DFT results

formula & system & theory & remark & mean length of the stretching bonds [Å] \\
\hline
a-SiO2 surface at a coverage of 4.1 OH/nm² & band of the O-H stretch of weakly hydrogen-bonded OH bonded to Si (one mode per cell) at the reacting site before the step O-H* + O-Hf(NEtMe)3* → (O)2Hf(NEtMe)2* + HNEtMe (earlier: Hf(NEtMe)4 binds at O-H and loses NEtMe as HNEtMe), 1.5 nm² cell & GGA-PBEsol & one small patch, and a learned potential made the glass & 0.978 \\
Si(110) slab with H atoms on the remaining surface sites & band of the Ge-H stretch of GeH bonded to three Si (one mode per cell) at the reacting site before the step Cl* + H* → HCl(g) (at two bonded surface atoms (Si-Cl and Ge-H)), 1.3 nm² cell & rev-vdW-DF2 & - & 1.554 \\